Calculated properties

We ran DFT (r2SCAN) on tetragonal SrIrZnGa2 [P4/mmm] and found that its electrons per atom (filled shells, Ir 5d) is 8.2, its band centre from the Fermi level (filled shells, Ir 5d) is -3.76 eV, its electrons per atom (filled shells, Zn 3d) is 10, its band centre from the Fermi level (filled shells, Zn 3d) is -7.66 eV, its electrons per atom (filled shells, Ga 4s) is 1.4 and its band centre from the Fermi level (filled shells, Ga 4s) is -6.93 eV.

We ran DFT (r2SCAN) on hexagonal GdYF6 [P-6] and found that its electrons per atom (filled shells, F 2p) is 5.6 and its band centre from the valence band top (filled shells, F 2p) is -1.52 eV.

When tetragonal VAl14 [P4_2/mnm] is calculated with DFT (r2SCAN), the electrons per atom (filled shells, V 3d) is 4.2, the band centre from the Fermi level (filled shells, V 3d) is -1.62 eV, the electrons per atom (filled shells, Al 3p) is 2.1 and the band centre from the Fermi level (filled shells, Al 3p) is -4.43 eV.

We ran DFT (r2SCAN) on tetragonal Ni7InP2 [I4/mmm] and found that its electrons per atom (filled shells, Ni 3d) is 8.9, its band centre from the Fermi level (filled shells, Ni 3d) is -2.19 eV, its electrons per atom (filled shells, In 5s) is 1.3, its band centre from the Fermi level (filled shells, In 5s) is -6.97 eV, its electrons per atom (filled shells, In 5p) is 2.6 and its band centre from the Fermi level (filled shells, In 5p) is -3.96 eV.

We ran DFT (r2SCAN) on BaCuZnSi2 [I-4m2] and found that its electrons per atom (filled shells, Ba 5p) is 6.0, its band centre from the Fermi level (filled shells, Ba 5p) is -12.98 eV, its electrons per atom (filled shells, Cu 3d) is 9.7, its band centre from the Fermi level (filled shells, Cu 3d) is -3.00 eV, its electrons per atom (filled shells, Zn 3d) is 10 and its band centre from the Fermi level (filled shells, Zn 3d) is -7.48 eV.

We ran DFT (r2SCAN) on orthorhombic YZrZn3 [Cmcm] and found that its electrons per atom (filled shells, Y 4d) is 2.7, its band centre from the Fermi level (filled shells, Y 4d) is -1.93 eV, its electrons per atom (filled shells, Zr 4d) is 3.3, its band centre from the Fermi level (filled shells, Zr 4d) is -1.34 eV, its electrons per atom (filled shells, Zn 3d) is 9.9 and its band centre from the Fermi level (filled shells, Zn 3d) is -7.22 eV.

We ran r2SCAN+rVV10 on monoclinic Ba2SiTe2Se2 [P2_1/m] and found that its electrons per atom (filled shells, Ba 5p) is 6.0, its band centre from the valence band top (filled shells, Ba 5p) is -12.88 eV, its electrons per atom (filled shells, Si 3p) is 2.4, its electrons per atom (filled shells, Te 5s) is 1.8, its band centre from the valence band top (filled shells, Te 5s) is -10.27 eV and its electrons per atom (filled shells, Te 5p) is 4.9.

When rhombohedral Cs2CeFe2O6 [R-3m] is calculated with r2SCAN+U, the electrons per atom (filled shells, Fe 3d) is 5.7, the band centre from the valence band top (filled shells, Fe 3d) is -5.38 eV, the electrons per atom (filled shells, O 2p) is 5.0 and the band centre from the valence band top (filled shells, O 2p) is -2.03 eV.

We ran r2SCAN+rVV10 on LiTl2Br3 [Pnma] and found that its electrons per atom (filled shells, Tl 6s) is 1.9, its band centre from the valence band top (filled shells, Tl 6s) is -3.66 eV, its electrons per atom (filled shells, Tl 6p) is 0.8, its electrons per atom (filled shells, Br 4p) is 5.5 and its band centre from the valence band top (filled shells, Br 4p) is -1.89 eV.

We ran DFT (r2SCAN) on cubic La6Al2O [Fm-3m] and found that its electrons per atom (filled shells, La 5d) is 2.1, its band centre from the Fermi level (filled shells, La 5d) is -1.36 eV, its electrons per atom (filled shells, La 4f) is 0.1, its band centre from the Fermi level (filled shells, La 4f) is -1.21 eV, its electrons per atom (filled shells, Al 3p) is 2.1 and its band centre from the Fermi level (filled shells, Al 3p) is -1.33 eV.

When tetragonal triniobium germanide [P4_2/n] is calculated with DFT (r2SCAN), the electrons per atom (filled shells, Nb 4d) is 4.2, the band centre from the Fermi level (filled shells, Nb 4d) is -2.01 eV, the electrons per atom (filled shells, Ge 4s) is 1.2, the band centre from the Fermi level (filled shells, Ge 4s) is -9.56 eV, the electrons per atom (filled shells, Ge 4p) is 2.9 and the band centre from the Fermi level (filled shells, Ge 4p) is -3.49 eV.

We ran DFT (r2SCAN) on orthorhombic ZnP [Pbca] and found that its electrons per atom (filled shells, Zn 3d) is 10, its band centre from the valence band top (filled shells, Zn 3d) is -7.50 eV, its electrons per atom (filled shells, P 3p) is 4.2 and its band centre from the valence band top (filled shells, P 3p) is -3.72 eV.

We ran DFT (r2SCAN) on Ca2InSi [Amm2] and found that its electrons per atom (filled shells, In 5s) is 1.4, its band centre from the Fermi level (filled shells, In 5s) is -5.51 eV, its electrons per atom (filled shells, In 5p) is 2.9, its band centre from the Fermi level (filled shells, In 5p) is -1.88 eV, its electrons per atom (filled shells, Si 3p) is 3.7 and its band centre from the Fermi level (filled shells, Si 3p) is -1.77 eV.

We ran DFT (r2SCAN) on Zr5FePb3 [P63/mcm] and found that its electrons per atom (filled shells, Pb 6p) is 3.0 and its band centre from the Fermi level (filled shells, Pb 6p) is -2.61 eV.

When tetragonal Ni5Pt2GaSi2 [P4/mbm] is calculated with DFT (r2SCAN), the electrons per atom (filled shells, Ga 4p) is 2.4, the band centre from the Fermi level (filled shells, Ga 4p) is -4.39 eV, the electrons per atom (filled shells, Si 3p) is 2.9 and the band centre from the Fermi level (filled shells, Si 3p) is -5.57 eV.

When tetragonal Ca2TiPt3Ge4 [P-4m2] is calculated with DFT (r2SCAN), the electrons per atom (filled shells, Ge 4p) is 3.1 and the band centre from the Fermi level (filled shells, Ge 4p) is -3.36 eV.